PET-MAD-S 1.6 (machine-learned potential) gives thenardite (sodium sulphate) (#70) (+3% [100] uniaxial strain, lateral dimensions fixed) an energy relative to the unstrained cell of 2.807 meV/atom and a uniaxial stress, positive in tension of 2.294 GPa. MACE-MPA-0 (machine-learned potential) gives tetragonal CoNi2Fe2 intermetallic (#139) an energy of formation of 0.01 eV/atom. r²SCAN+rVV10 gives rhombohedral magnesium lead silicide (Mg4PbSi) (#160) (using the In4PbSi cell parameters) a density of states within about 0.2 eV of the Fermi level of 0.440 states/eV per atom. Experimentally, unstrained SiO2 (hexagonal, P3121) has a band gap of 8.9 eV (direct). HSE06 predicts that α-quartz SiO2 (P3121) (-0.5% biaxial strain in the (0001) plane) has a calculated band gap of 7.46 eV. PET-OMAD-S (machine-learned potential) predicts that Bi2O3 (P-3m1) (at 3 GPa) has a lowest optical phonon at the zone centre (negative if imaginary) of 65.91 cm⁻¹. PBE predicts that tetragonal nickel iron nitride (NiFe7N2) (#123) has a net moment of 1.79 μB/atom. SevenNet-0 (machine-learned potential) gives orthorhombic tungsten hafnium oxide (WHfO4) (#30) a lowest optical phonon at the zone centre (negative if imaginary) of 38.62 cm⁻¹. LDA predicts that trigonal Ni4Cu3Sn7 intermetallic (#156) (remark: doubtful: it includes the strain energy of another functional's geometry) has an energy of formation of 0.29 eV/atom. PBE+U gives orthorhombic silver thallium manganese fluoride (Ag2Tl3MnF9) (#26) a volume of 18.1 Å³/atom. AM05 predicts that trigonal GeZn3O4 (#156) has a volume of 12.9 Å³/atom. PBE predicts that trigonal ordered InAs0.25Sb0.75 (#156) has a density of states within about 0.2 eV of the Fermi level of 0.036 states/eV per atom. PBEsol gives MnCoPt6 (P4mm) a volume of 14.3 Å³/atom.